Calculated properties

According to transition-state theory on RPBE//r²SCAN+rVV10, the reaction Cl* + H* → HCl(g) (recombinative desorption) at two bonded surface atoms (C-Cl and C-H) on otherwise H-covered diamond(110) (1.07 nm² cell) (remark: r2SCAN+rVV10 missed its lab check on barriers; a higher saddle may lie on the way; the saddle may be that of another motion) has a common logarithm of the reaction rate constant over the barrier (s⁻¹) at T = 700 °C of 8.1, a common logarithm of the reaction rate constant over the barrier (s⁻¹) at T = 900 °C of 9.6 and a common logarithm of the reaction rate constant over the barrier (s⁻¹) at T = 1100 °C of 10.7.

At the r2SCAN level, an O atom (bonded to 2 Ga and 1 Zn; 2.80 Å from the defect) at interstitial H (charge +1; as a hydroxyl; nearest metals Ga at 2.2 Å, Ga at 2.4 Å, Ga at 2.6 Å, Ga at 3.1 Å and Zn at 3.3 Å) in Ga-Zn-O in the amorphous phase (Ga:Zn at. ratio 2:1) (remark: such values missed their lab check; a learned potential made the glass) shows a nuclear quadrupole coupling constant C_Q of ¹⁷O of 4.25 MHz and an EFG tensor asymmetry of 0.43.

At the transition-state theory on ωB97M-V//r²SCAN+rVV10 level, the reaction AlCH3(g) + H* → AlH(CH3)* (insertion in a surface bond) at a surface Si atom on H-covered 3C-SiC(001)-2×1 (1.52 nm² cell) (remark: not checked against measurements) shows a base-10 logarithm of the per-site rate (s⁻¹, per free site) of barrier crossing from the gas at 1 Torr and 1100 °C of -0.1, a base-10 logarithm of the per-site rate (s⁻¹, per free site) of barrier crossing from the gas at 1 Torr and 1350 °C of 0.4 and a base-10 logarithm of the per-site rate (s⁻¹, per free site) of barrier crossing from the gas at 1 Torr and 1600 °C of 0.8.

At the HSE06 level, phosphorus-site sulfur adjacent to indium-site magnesium (S_P–Mg_In) in cubic indium phosphide (space group F-43m) (in its lowest form at each charge) shows a ΔE^f (q = 0, hydrostatic, ΔV/V0 = -1.5%) of -18 meV, a ΔE^f (q = 0, hydrostatic, ΔV/V0 = +1.5%) of 15 meV, a change in defect formation energy at -2% biaxial strain in the (001) plane, most favorable orientation, charge state 0 of -33 meV, a change in defect formation energy at +2% biaxial strain in the (001) plane, most favorable orientation, charge state 0 of 10 meV, a formation energy at -1% strain under [110] uniaxial stress relative to the unstrained crystal, charge state 0, energetically most favourable orientation of -8 meV and a formation energy at +1% strain under [110] uniaxial stress relative to the unstrained crystal, charge state 0, energetically most favourable orientation of 2 meV.

According to HISS + one-dimensional multiphonon theory with HSE06 coupling, Cl on P's site in zinc-blende GaP (space group F-43m) (net spin 0 μB at charge +2 and 1 μB at charge +1) (remark: one charge is never the lowest (negative U); other routes probably dominate; such values missed their lab check badly, and real capture can be far faster) has an electron-capture cross section of the +2 charge state at 300 K, direct multiphonon process of 1.2e-22 cm².

At the LAK ΔSCF on r²SCAN geometries level, the O atom (of those within 4 Å) whose 1s level changes most at an O vacancy holding one H (charge +1) in In-Ga-Zn oxide (amorphous, 1:1:4 metal atomic ratio) (remark: not checked against measurements; a learned potential made the glass; without the cell's charged background, about 0.2 eV higher per unit of positive charge; some sites include a lasting rearrangement of the glass) shows a mean O 1s core-level binding-energy shift over 18 sites (relative to the O mean in the defect-free film) of 0.29 eV, an Eb(O 1s, lowest of 18 sites) − Eb(O 1s, defect-free film mean) of -0.81 eV, an O 1s core-level binding energy shift relative to the O average in the defect-free film (maximum over 18 sites) of 0.92 eV, a chemical shift of the O 1s binding energy with respect to its average in the defect-free film, averaged over the 4 O atoms bound to 1 Ga and 3 Zn of 0.25 eV and a chemical shift of the O 1s binding energy with respect to its average in the defect-free film, averaged over the 4 O atoms bound to 2 In and 2 Zn of 0.58 eV.

According to LAK with a full core hole on r²SCAN geometries, an O atom (of a hydroxyl; neighbours Ga at 2.08 Å (which has 6 O), In at 2.14 Å (5 O), Ga at 2.16 Å (5 O); H at 0.992 Å; 0.99 Å from the defect) at interstitial H (charge +1; as a hydroxyl; nearest metals In at 2.6 Å, Ga at 2.6 Å, Ga at 2.7 Å, In at 2.9 Å and In at 2.9 Å) in amorphous In-Ga oxide (In:Ga = 3:1) (remark: such values missed their lab check; a learned potential made the glass) has a change in oxygen K-edge X-ray absorption onset energy from that of the same atom without the defect of 2.02 eV and a ΔE_centroid (O K-edge XAS, relative to the same atom without the defect) of 0.86 eV.

At the HSE06 on r²SCAN geometries level, an O atom (bonded to 4 Zn; 2.83 Å from the defect) at an O vacancy holding one H (charge -1; as H on metal; the missing O was bonded to 4 Zn; nearest metals Zn at 1.7 Å, Zn at 1.7 Å, Zn at 1.9 Å, Zn at 2.3 Å and Zn at 3.2 Å) in In-Zn-O in the amorphous phase (In:Zn at. ratio 1:2) (remark: such values missed their lab check; a learned potential made the glass; it may ionize in a larger cell; metals trap two of the electrons, and in HSE06 such forms are almost never as stable as charge +1) shows a nuclear quadrupole coupling constant C_Q of ¹⁷O of 4.84 MHz.

According to r2SCAN, Si_Hf-H complex near the a-HfO2/a-InGaZnO4 interface (2.6 Å into the amorphous HfO2 from interface 1) (remark: one site in one model; shallow levels aren't counted; includes a wider rearrangement of the stack; its depth differs with its charge) has a thermodynamically stable charge state with EF at the valence band maximum of amorphous InGaZnO4 of 3 e and a stable charge state with the Fermi level at the conduction band minimum of a-InGaZnO4 of 1 e.

According to PW6B95-D3(BJ)//ωB97X-D3(BJ), the gas-phase oxidative addition Ru(Me-amd)2(CO) + Si2H6 → Ru(Me-amd)2(SiH3)2(CO) (Me-amd: N,N'-dimethylacetamidinate) (remark: the same calculation in ωB97M-V missed its lab check on activation energies) has a ΔH‡(298 K) relative to separated reactants on the singlet surface of -27.1 kJ mol⁻¹.

According to r2SCAN, an O atom (bonded to 1 In and 3 Zn; 2.86 Å from the defect) at interstitial H (charge -1; as H on metal; nearest metals Zn at 1.7 Å, In at 1.9 Å, Zn at 2.2 Å, Zn at 3.3 Å and In at 3.5 Å) in In-Ga-Zn oxide (amorphous, 5:1:6 metal atomic ratio) (remark: such values missed their lab check; a learned potential made the glass; usually not the lowest form at this charge) has a nuclear quadrupole coupling constant C_Q of ¹⁷O of -1.84 MHz and an EFG tensor asymmetry of 0.76.

At the rev-vdW-DF2//r²SCAN+rVV10 level, the reaction InCH3(g) + H* → InH(CH3)* (insertion in a surface bond) at a surface N atom on H-covered GaN(000-1) (H on three top atoms in four, 1.05 nm² cell) (remark: not checked against measurements) shows a ΔE‡ (from the adsorbed state) of 1.51 eV, a transition state energy with respect to the isolated reactants of 0.44 eV and a reverse activation energy of 1.08 eV.

At the r2SCAN level, the recoil ejection of F from the surface of fluorinated monoclinic HfO2(001) with a bridging-F coverage of 7.6 nm⁻² (kick 50° from the outward normal at a random open azimuth to the F atom, which has 2 F-Hf bonds to the surface and is outermost, 1.06 nm² cell at 0 K) (remark: not checked against measurements) shows a frozen-geometry removal energy E_rem of neutral F of 7.33 eV.

At the RPBE//rev-vdW-DF2 level, Mo((CH3)3CN)2(N(CH3)2)2 adsorbed on Mo(321) precovered with 16.2 B per nm² (1.67 nm² cell) (remark: the same calculation in rev-vdW-DF2 missed its lab check on clean surfaces; an adsorbed state may be short-lived; the clean surface was searched harder than the layer) shows a ΔE_ads relative to the clean surface (positive = weaker adsorption) of 0.09 eV.

According to HISS, O interstitial near the amorphous HfO2/amorphous InGa3Zn2O8 interface (6.3 Å into the amorphous InGa3Zn2O8 from interface 1, bonded to 1 Ga + 1 O at charge +1, bonded to 1 Ga + 1 In + 2 Zn at charge -2, Fermi level at the VBM of amorphous InGa3Zn2O8, against O2 molecules) (remark: one site in one model; not converged with the cell's size; not checked against measurements) has a formation energy, charge state -2 of 6.10 eV.

According to r²SCAN+rVV10, MoO2Cl2 on F-terminated Si(111), all top-layer Si dangling bonds capped by F (coverage 0.87 per nm², intact) (remark: an idealized termination) has a slab deformation energy of 0.20 eV, an adsorbate preparation energy of 0.03 eV, an interaction energy (E_int) of the distorted fragments, adsorbate and surface of -0.69 eV, a nonlocal dispersion component of E_ads of -0.35 eV, a ΔZPE of adsorption of 0.02 eV and a maximum adsorbate vibrational wavenumber (harmonic approximation) of 1035 cm-1.

According to PBEsol at r²SCAN's lattice, an indium monovacancy adjacent to indium-site silicon (V_In–Si_In) in CuAu-type GaInAs2 (In and Ga in alternate (001) planes (the real alloy is mostly random), charge -2, Cs symmetry) has a mean Si–As distance over 4 neighbors of the defect Si atom in a 64-site cell with one k-point of 2.433 Å.

At the RPBE on rescaled r²SCAN geometries level, an unsupported (100) film with a thickness of 1.12 nm, made of palladium monosilicide (space group Pnma) (16 atomic layers, both faces Si-terminated and cut 0.97 Å above the next Pd layer) (remark: not checked against measurements) shows a formation energy per atom relative to the parent bulk crystal at 0 K of 0.220 eV per atom and a surface excess energy based on nominal area at 0 K of 1.30 J m⁻².

According to r²SCAN on HSE06 geometries, aluminum-site lithium adjacent to aluminum-site boron (Li_Al–B_Al) in wurtzite aluminum nitride (charge 0, spin 1, about C1 symmetry, nucleus: Al with 4 N at 1.87 to 1.96 Å, 1.96 Å from the atom with the most spin) has an e²qQ/h of ²⁷Al of 5.79 MHz and an integrated spin magnetization in the atom's Voronoi volume of -0.003 electrons.

At the HSE06 level, the P-on-N defect in suspended monolayer β-ZrNCl (remark: such sites, shapes and spins missed their lab check) shows a total magnetic moment (spin only) in charge state 0 of 0.0 μ_B, a separation between the P atom and its closest neighbour, Zr, for q = 0 of 2.41 Å and a net atomic charge of P from Bader analysis, charge state 0 of -1.25 e.

At the optB88-vdW//rev-vdW-DF2 level, CH3CH2CHC* → CH3CHCHC* + H* on η2-CuAl(001) (Al/Cu-terminated, axis convention b < c < a) (remark: not checked against measurements) shows an energy of reaction with all species adsorbed separately of 0.13 eV.

At the ωB97M-V//ωB97X-D3(BJ) level, the gas-phase dissociation PdCl2(cod)⁻ (rearranged) → PdCl2⁻ + cod (cod: 1,5-cyclooctadiene) (remark: not checked against measurements; far from the other functionals) shows a dissociation energy D_0 of 0.55 eV.

According to r²SCAN on r²SCAN+rVV10 geometries, a surface Ti atom (bonded to 7 Si, and to Cl of the adsorbate; 0.1 Å above the adsorbate-free surface's top heavy atom) beside reacted AlMeCl2 (inserted into a surface bond) on pristine (001) facet of C54-type TiSi2 (coverage 0.64 per nm²) (remark: the thin slab distorts; the surface is metastable, as it has a lower form; other products may be lower) has a ground-state Bader charge of Ti of 1.31 e and a final-state Bader charge of Ti, including the core-hole charge of 0.91 e.

According to r²SCAN-D4/SMD//B3LYP-D4, the solution-phase oxidation by ClO⁻ of the Si–Si linkage in Si(SiH3)(OH)2–SiH3 (a cluster mimicking silicon, with water as solvent) (3 further explicit waters, etchant at 1 mol/L, one-step oxidation) (remark: this method missed its lab check) has a complexation free energy at 25 °C (reactant complex minus separated reactants) of 0.8 kJ mol⁻¹, a Gibbs energy of the transition state relative to the separated reactants (2 Si-O bonds form, Si-Si breaks and O-Cl breaks, 25 °C) of 39.7 kJ/mol and a G(product complex) − G(separated reactants) at 25 °C of -510.5 kJ mol⁻¹.

According to PBEsol on r²SCAN geometries, vacancy-assisted niobium migration in hafnium nitride (space group Fm-3m) (on Hf's site, paired with a vacancy of Hf) (remark: not checked against measurements; activation energies built on it missed their lab check) has an activation energy for migration in three dimensions of 4.76 eV and a peak energy of the highest impurity–vacancy exchange step, measured from the most strongly bound impurity–vacancy pair of 4.76 eV.

According to HISS, lanthanum-site carbon (C_La) in A-lanthanum oxide (net spin 1 μB at charge -2 and 2 μB at charge -3, in a metastable form at charge -2) (remark: one charge is never the lowest (negative U); the same atoms are lower as another defect; this method missed its lab check) has a transition level ε(2-/3-) measured from the VBM of 4.05 eV and a transition level ε(2-/3-) measured down from the CBM of 1.84 eV.

According to r²SCAN+rVV10, the reaction Sn-O + HCl → Sn-Cl + H-O of one molecule with one Sn-O bond in SnO2 (amorphous) (at one 1.97 Å bond picked for a low product, with the attacked Sn bonded to 5 O, and the leaving O to 2 Sn at an angle of 142° to the bond) (remark: this method missed its lab check on reaction energies; a learned potential made the glass; other bonds change too; the search is unsure in glasses with a metal; the molecule falls apart with no barrier; the attacked bond doesn't fully break) has a ΔGr (T = 25 °C, pi = 1 bar for every gas) of 0.12 eV, a ΔGr (T = 400 °C, pi = 1 bar for every gas) of 0.77 eV and a ΔGr (T = 900 °C, pi = 1 bar for every gas) of 1.61 eV.

At the ωB97X-D3(BJ) level, gaseous Cu(CH3O)(dmap) (dmap: 1-dimethylamino-2-propoxide) shows a μ_tot of 5.45 D.

At the r²SCAN+rVV10 level, the RuAl(110)-supported Pt_6 cluster (bare support) (unreacted with the surface) (remark: this method missed its lab check; a larger cell may hold a lower, longer shape; the program warned about an electronic state; the slab's magnetism may be an artefact) shows an E(heaped or upright) − E(flat-lying) of 1.20 eV.

According to rev-vdW-DF2//r²SCAN+rVV10, HNMe2 adsorbed on bare anatase TiO2(001) (coverage 0.78 per nm², intact) (remark: the real surface's reconstruction is left out; the surface is metastable, as it has a lower form; a bond of the surface opens) has a binding energy to the surface (negative if bound) of -1.88 eV.

At the rev-vdW-DF2 level, SiHI2 on the Si-terminated tetragonal MoSi2(112) surface at an initial Cl coverage of 8.1 atoms/nm² (1.24 nm² cell) (remark: this method missed its lab check on clean surfaces; the surface itself rearranges; the layer rearranges into a higher form than its reference, and a lower one may exist; the layer has a lower arrangement that the search missed; may include a further rebuilding of the surface) shows a formation energy (gas-phase references: HI, SiH4, H2) of -1.02 eV.

According to DD-r²SCAN, silicon-site silver (Ag_Si) in zinc blende SiGe (an ordered alloy, net spin 2 μB at charge +1 and 1 μB at charge 0) (remark: the spin is unsure) has a ΔQ (+1/0) of 1.24 amu^½ Å and a largest shift in atomic position between the relaxed +1 and 0 charge states of 0.05 Å.